First-principles data

monoclinic PtLa5 in Cm, no. 8 / r2SCAN / volume magnetization μ0M: 0.010 T / electron spin polarisation at εF: -3 %
Co5Ir2 in C2/m / r2SCAN / volume magnetization μ0M: 1.59 T / electron spin polarisation at εF: -65 %
tetragonal Al3InSc12 in P4/mmm, no. 123 / r2SCAN / volume magnetization μ0M: 0.23 T / electron spin polarisation at εF: 60 %
orthorhombic Sc3CBi in Cmmm, no. 65 / r2SCAN / volume magnetization μ0M: 0.028 T / electron spin polarisation at εF: 5 %
VFe2Ni in R-3m / r2SCAN / volume magnetization μ0M: 0.78 T / electron spin polarisation at εF: -60 %
cubic Fe21W2P6 in Fm-3m, no. 225 / r2SCAN / volume magnetization μ0M: 1.30 T / electron spin polarisation at εF: -81 %
tetragonal Zn2Co9Y in P4/mbm, no. 127 / r2SCAN / volume magnetization μ0M: 1.12 T / electron spin polarisation at εF: -51 %
trigonal Pu2RbBr6 in P-31m, no. 162 / r²SCAN+U / volume magnetization μ0M: 0.34 T
tetragonal Sn3Lu5O in I4/mcm, no. 140 / r2SCAN / volume magnetization μ0M: 0.059 T / electron spin polarisation at εF: 69 %
monoclinic EuAu2S4O16 in C2/m, no. 12 / r2SCAN / volume magnetization μ0M: 0.24 T / electron spin polarisation at εF: 100 %
monoclinic Pu3K2Cl8 in C2/m, no. 12 / r²SCAN+rVV10 / volume magnetization μ0M: 0.53 T
trigonal CrHg3Se2F6 in P-3m1, no. 164 / r²SCAN+U+rVV10 / volume magnetization μ0M: 0.11 T
orthorhombic AlFe5 in Cmmm, no. 65 / r2SCAN / volume magnetization μ0M: 2.06 T / electron spin polarisation at εF: -50 %
Cs3Am2Cl8 in P-1 / r²SCAN+rVV10 / volume magnetization μ0M: 0.33 T / electron spin polarisation at εF: 100 %
rhombohedral Pu3PdCs2O12 in R-3, no. 148 / r²SCAN+U / volume magnetization μ0M: 0.22 T
tetragonal SnNi9Ge2 in P4/mmm, no. 123 / r2SCAN / volume magnetization μ0M: 0.037 T / electron spin polarisation at εF: -50 %